First-principles data

GGA-PBE predicts that monoclinic Ni7PdGe4Si4 (space group Pm, monoclinic) (+2.25% biaxial strain in the (001) plane) has a maximum distance from Si to its first-shell neighbors of 2.686 Å and a strain along the (001) plane normal of -2.477 %.
GGA-PBEsol predicts that monoclinic NiPdPt2Si4 (space group Pm, monoclinic) (-1% biaxial strain in the (100) plane) has a maximum distance from Si to its first-shell neighbors of 2.698 Å and a strain along the (100) plane normal of 1.006 %.
GGA-PBEsol gives Si2N2O (space group Cmc21) (+1% biaxial strain in the (100) plane) a maximum distance from Si to its first-shell neighbors of 1.741 Å and a strain along the (100) plane normal of -0.436 %.
GGA-PBE gives monoclinic ScYSi2O7 (space group C2, monoclinic) (+1% biaxial strain in the (001) plane) a maximum distance from Si to its first-shell neighbors of 1.654 Å and a strain along the (001) plane normal of -1.035 %.
GGA-PBE gives Sn3SiO8 (space group Pmmm) (+2% biaxial strain in the (010) plane) a maximum distance from Si to its first-shell neighbors of 1.984 Å and a strain along the (010) plane normal of -0.808 %.
GGA-PBE gives monoclinic Ni5CoIr2Si8 (space group Pm, monoclinic) (+4.5% biaxial strain in the (001) plane) a maximum distance from Si to its first-shell neighbors of 2.862 Å and a strain along the (001) plane normal of -4.429 %.
GGA-PBEsol gives orthorhombic Ge3Si7 (space group Imm2, orthorhombic) (+0.8% biaxial strain in the (001) plane) a maximum distance from Si to its first-shell neighbors of 2.402 Å and a strain along the (001) plane normal of -0.634 %.
GGA-PBEsol gives monoclinic Ge11Si (space group Cm, monoclinic) (-0.5% biaxial strain in the (010) plane) a maximum distance from Si to its first-shell neighbors of 2.424 Å and a strain along the (010) plane normal of 0.246 %.
GGA-PBE predicts that orthorhombic HgNiLaSi (space group Cmmm, orthorhombic) (+1% biaxial strain in the (001) plane) has a maximum distance from Si to its first-shell neighbors of 2.511 Å and a strain along the (001) plane normal of -1.026 %.
GGA-PBE predicts that orthorhombic VTa2Si6 (space group C222, orthorhombic) (-1.5% biaxial strain in the (001) plane) has a maximum distance from Si to its first-shell neighbors of 2.807 Å and a strain along the (001) plane normal of 0.567 %.
GGA-PBEsol predicts that orthorhombic Ti7ZrSi8 (space group Amm2, orthorhombic) (-0.8% biaxial strain in the (100) plane) has a maximum distance from Si to its first-shell neighbors of 3.075 Å and a strain along the (100) plane normal of 0.755 %.
LDA gives orthorhombic NiPtSi2 (space group Pmn21, orthorhombic) (-0.8% biaxial strain in the (001) plane) a maximum distance from Si to its first-shell neighbors of 2.710 Å and a strain along the (001) plane normal of 0.858 %.
GGA-PBEsol predicts that monoclinic GeSi2C2Sn (space group Cm, monoclinic) (-2% uniaxial strain along [001]) has a maximum distance from Si to its first-shell neighbors of 2.001 Å and a mean strain normal to the load axis of 0.758 %.
GGA-PBE gives Zr2W3Ti3Si8 (space group Pmm2) (+1% uniaxial strain along [001]) a maximum distance from Si to its first-shell neighbors of 3.127 Å.
GGA-PBEsol predicts that orthorhombic PdTi2TaSi4 (space group Pmmm, orthorhombic) has a maximum distance from Si to its first-shell neighbors of 2.863 Å.
GGA-PBEsol gives CSi2N4 (space group P21/m) (+1% uniaxial strain along [010]) a maximum distance from Si to its first-shell neighbors of 1.753 Å and a mean strain normal to the load axis of -0.143 %.
GGA-PBEsol gives monoclinic Ni2PdPtSi4 (space group Pm, monoclinic) (+0.75% uniaxial strain along [010]) a maximum distance from Si to its first-shell neighbors of 2.743 Å and a mean strain normal to the load axis of -0.291 %.
GGA-PBE gives CoNi3Si8 (space group Cmmm) (-3% uniaxial strain along [001]) a maximum distance from Si to its first-shell neighbors of 2.736 Å and a mean strain normal to the load axis of 1.077 %.
GGA-PBE predicts that orthorhombic PtCeSi2 (space group Cmcm, orthorhombic) has a maximum distance from Si to its first-shell neighbors of 2.440 Å.
GGA-PBEsol gives orthorhombic SnSi3O8 (space group Cmmm, orthorhombic) (+2.4% uniaxial strain along [100]) a maximum distance from Si to its first-shell neighbors of 1.914 Å and a mean strain normal to the load axis of -0.317 %.
GGA-PBEsol gives monoclinic PtTi3Si4 (space group Pm, monoclinic) (-1.6% biaxial strain in the (001) plane) a maximum distance from Si to its first-shell neighbors of 2.842 Å and a strain along the (001) plane normal of 2.392 %.
GGA-PBEsol gives orthorhombic Ge3Si5 (space group Pmm2, orthorhombic) (+3% biaxial strain in the (001) plane) a maximum distance from Si to its first-shell neighbors of 2.432 Å and a strain along the (001) plane normal of -2.683 %.
GGA-PBEsol gives orthorhombic Ni2CoSi6 (space group Immm, orthorhombic) (+3% biaxial strain in the (001) plane) a maximum distance from Si to its first-shell neighbors of 2.371 Å and a strain along the (001) plane normal of -2.014 %.
GGA-PBE gives monoclinic Y2GeSiO7 (space group Cm, monoclinic) (-0.75% uniaxial strain along [001]) a maximum distance from Si to its first-shell neighbors of 1.656 Å and a mean strain normal to the load axis of 0.255 %.
GGA-PBEsol predicts that orthorhombic Ti4Si3Ge (space group Pmmm, orthorhombic) (-1% biaxial strain in the (010) plane) has a maximum distance from Si to its first-shell neighbors of 2.869 Å and a strain along the (010) plane normal of 1.298 %.
GGA-PBE gives SiGe (space group Pm) (+1.6% uniaxial strain along [010]) a maximum distance from Si to its first-shell neighbors of 2.454 Å and a mean strain normal to the load axis of -0.270 %.
GGA-PBEsol gives orthorhombic Si3GeSn2 (space group Imm2, orthorhombic) (-1% uniaxial strain along [010]) a maximum distance from Si to its first-shell neighbors of 2.571 Å and a mean strain normal to the load axis of 0.230 %.
GGA-PBEsol predicts that NiSi (space group Pmmn) (+1.5% uniaxial strain along [010]) has a maximum distance from Si to its first-shell neighbors of 2.372 Å.
GGA-PBE predicts that monoclinic Si5GeN8 (space group Pm, monoclinic) (+2% biaxial strain in the (001) plane) has a maximum distance from Si to its first-shell neighbors of 1.791 Å and a strain along the (001) plane normal of -1.430 %.
GGA-PBE gives SnSi3Ge4 (space group Cm) (+1.6% biaxial strain in the (001) plane) a maximum distance from Si to its first-shell neighbors of 2.529 Å and a strain along the (001) plane normal of -0.678 %.
GGA-PBE predicts that HfTaNb2Si4 (space group Pmmm) has a maximum distance from Si to its first-shell neighbors of 3.056 Å.
GGA-PBEsol predicts that C54-titanium disilicide (at 3 GPa) has a maximum distance from Si to its first-shell neighbors of 2.748 Å and a volumetric strain of -1.883 %.